Task: estimate the DD-PBE0 on HSE06 geometries result for a defect pair of Cd replacing Ga and Zn replacing Ga in wurtzite gallium nitride (charge -1, spin 1/2, about C1 symmetry, nucleus: Ga with 4 N at 1.92 to 1.95 Å, 3.54 Å from the atom with the most spin).
Answer: ⁶⁹Ga quadrupolar coupling constant C_Q -7.00 MHz and local spin population from Voronoi analysis -0.002 electrons

Q: What does PBEsol on HSE06 geometries give for a defect pair of In replacing Ga and a vacant Ga site in monoclinic gallium oxide (charge -2, spin 1/2, on the Ga site with 4 O at a mean 1.84 Å and the Ga site with 6 O at a mean 2.00 Å, about Cs symmetry, nucleus: Ga with 4 O at 1.83 to 1.87 Å, 3.23 Å from the atom with the most spin, mean of 2 alike)?
A: The ⁶⁹Ga quadrupolar coupling constant C_Q is 15.0 MHz and the local spin population from Voronoi analysis is -0.001 electrons.